{"compound": "calcite-type iron borate", "space_group": "#167", "method": "r²SCAN", "net magnetization [μB per atom]": 0.00}
{"compound": "TlAsO₂", "space_group": "#9", "method": "rev-vdW-DF2", "calculated density [g/cm³]": 6.77, "energy relative to competing phases [meV/atom]": -29}